Simulation summary

Formula & System & Functional & Remark & Transition-state interatomic distance of the Si–In bond made in the reaction [Å] & Transition-state interatomic distance of the H–In bond made in the reaction [Å] & d(Si–H) at the TS (bond cleaved) [Å] & Lower limit of the transition-state imaginary frequency [1/cm] \\
\hline
InN(0001)-(2×2)-In_ad, clean surface & reaction SiH4(g) → SiH3* + H* (dissociative adsorption; SiH3 goes to the In adatom and H to the In rest atom) at an adatom and the nearest rest atom (bare In and bare In), surface cell area 1.30 nm² & r2SCAN+rVV10 & other bonds change too & 2.85 & 1.80 & 2.09 & 147 \\